amorphous In-Ga-O with In:Ga = 3:1, O atom (bonded to 3 In and 1 Ga; 3.11 Å from the defect) at interstitial H (charge -1; as a hydroxyl; nearest metals Ga at 2.3 Å, Ga at 2.4 Å, In at 2.8 Å, In at 3.0 Å and In at 3.1 Å) | r2SCAN (remark: such values missed their lab check; a learned potential made the glass; it may ionize in a larger cell; metals trap two of the electrons, and in HSE06 such forms are almost never as stable as charge +1) | quadrupole coupling C_Q of ¹⁷O 2.21 MHz | field-gradient asymmetry η 0.59
Cu(111) (clean), band of the bend of CH bonded to two C and Ru (mixed with the C-C stretch of CH bonded to two C and Ru; the highest in wavenumber of 6 such; 2 modes per cell) at the reacting site after the step RuCp2 → Ru(C5H5)* + C5H5*, A_cell = 0.9 nm² | rev-vdW-DF2 (remark: not checked against measurements; the product may have lower forms) | infrared intensity (per cell, field normal to the surface) 0.0 km/mol